r²SCAN+U predicts that the (101) surface of calcium ferrite (CaFe2O4) (O (out of FeO) termination above O, Fe (out of FeO) and Ca, from the bulk band edges) has an ionization potential of 6.57 eV.
HSE predicts that interstitial In diffusion in GaN (q = +3) (remark: In r2SCAN a form with the displaced host atom further from the guest, or the host further rearranged, lies up to 0.3 eV below the lowest compact form; this method missed its lab check) has a migration barrier (within the (0 0 1) plane) of 1.07 eV.
r²SCAN+rVV10 predicts that the (100) surface of ThSe2 [Pnma, No. 62] (Se termination above Se, from the bulk band edges) has an ionization potential of 6.27 eV.
r²SCAN with HSE06 band edges gives a Si vacancy in Cd2Si2AsP3 [C2, No. 5] (growth conditions most conducive to defect formation) (remark: further charges may be stable) a formation energy with Fermi level in mid gap of 2.30 eV.
r²SCAN gives the (010) surface of GdBiO3 [Cm, No. 8] (Gd termination above 2 O) a surface energy of 0.89 J/m2.
r²SCAN gives a neutral C vacancy in Ti3GaC2 MAX phase (carbon chemical potential at its upper limit) a formation energy of 2.81 eV.
r²SCAN with HSE06 band edges predicts that a Si vacancy in Ba3Ca2Si2N6 [C2/c, No. 15] has an emission width at 300 K (hole capture at charge +1) of 0.44 eV.
r²SCAN with HSE06 band edges predicts that antisite Ba on the Mg sublattice in BaMgO2 [Cmcm, No. 63] has a transition level above valence band (+1/0) of 1.24 eV and a transition level below conduction band (+1/0) of 3.45 eV.
HSE predicts that the (01-1) surface of CuAuF5 [P-1, No. 2] (F termination above F and CuAuF, from the bulk band edges) has an ionization potential of 9.42 eV.
r²SCAN with HSE06 band edges gives antisite N on the O sublattice in β-TaON (remark: further charges may be stable) a transition level above valence band (+3/-1) of 1.00 eV and a transition level below conduction band (+3/-1) of 2.12 eV.
r²SCAN+rVV10 with HSE06 band edges gives Mg on the Ga site in AgCuGa2Te2Se2 [C2, No. 5] (2b position, fractional coordinates 0, 0.27, 0.5, optimal growth conditions for forming the defect) a formation energy with Fermi level at valence band top (charge 0) of 0.96 eV and a formation energy with Fermi level at valence band top (charge -1) of 1.00 eV.
HSE gives Be on the Ga site neighboring Al on the Ga site in monoclinic Ga2O3 a net spin moment (charge +1) of 2 μB, a net spin moment (charge 0) of 1 μB and a net spin moment (charge -1) of 0 μB.